Computed values

Crystal, Space group, Theory, Remark, net magnetic moment μ [μB/atom]
Cu2MnSn3O8, R-3m, r²SCAN+U, the magnetic order is undecided, 0.00